Crystal, Space group, System, Functional, Remark, Result
S4Te4VW3, No. 156, -, PBEsol, doubtful: it includes the strain energy of another functional's geometry, formation energy -0.34 eV per atom
Al2GeP4Sn, No. 38, ordered Amm2 structure with 0% unlike-atom pairs, PET-MAD-S 1.6 (machine-learned potential), -, atomic volume 21.3 Å^3/atom
intermetallic MgMnRu4Ga2, No. 123, ordered P4/mmm structure with 67% unlike-atom pairs, r2SCAN, -, electronic density of states near the Fermi level (within about 0.4 eV) 0.729 states/eV per atom; spin polarization near the Fermi level 25.99 %; maximum atom-resolved spin moment 3.092 Bohr magnetons
CaCoMoO6Sr, No. 85, -, PBEsol, -, formation energy -2.32 eV per atom
Ga2OS5Si2, No. 8, -, SevenNet-l3i5 (machine-learned potential), -, atomic volume 18.8 Å^3/atom
CaZnSi, P63/mmc, -1.5% biaxial strain in the (0001) plane, PET-OMAD-S (machine-learned potential), -, strain energy 4.299 meV/atom; average in-plane stress (tensile positive) -2.207 GPa
S5Te3V2W2, No. 6, "ε_biax = -2.25% in the (100) plane, all other strains zero", PBEsol+DMFT, -, largest lasting magnetic moment of any d shell in the paramagnetic regime 0.423 Bohr magnetons; highest instantaneous on-site magnetic moment of the d electrons 1.874 Bohr magnetons; m*/m_band 1.244
intermetallic CoNi2Pd, No. 123, -2% isotropic strain within the (001) plane, PBEsol, -, magnetization M 0.80 μB/atom
Mg2TiPb, P4/mmm, -, MACE-MPA-0 (machine-learned potential), without LO-TO splitting, highest optical phonon frequency at Γ 250 cm-1
copper(II) hexafluorozirconate, No. 148, -, r²SCAN+D3(BJ), -, density 4.163 g cm⁻³; ⟨dNN⟩ 2.002 angstrom; cell length a 5.126 angstrom; c 14.13 angstrom; smallest separation between any copper atom and another atom 2.000 angstrom
Ti4AlN3 (titanium aluminum nitride), No. 194, "[1-100], [11-20] shear strain component = +3.6%", MACE-MPA-0 (machine-learned potential), -, strain energy 6.327 meV/atom; tangential stress 4.964 GPa
Mg2ZnHg3O6 (magnesium zinc mercury oxide), No. 12, -, r2SCAN, without LO-TO splitting, highest optical phonon frequency at Γ 674 cm-1
C4H6Se, No. 15, -, rVV10, -, theoretical band gap 1.44 eV
YCoNiAs2, P4/nmm, -, PBEsol, -, atomic volume 15.3 Å^3/atom
intermetallic Pt2Pd5, No. 12, "ε_biax = +2% in the (001) plane, all other strains zero", WC, -, electronic density of states near the Fermi level (within about 0.2 eV) 2.127 states/eV per atom
intermetallic Ta4Ni, No. 87, -, HSE06, -, atomic volume 16.7 Å^3/atom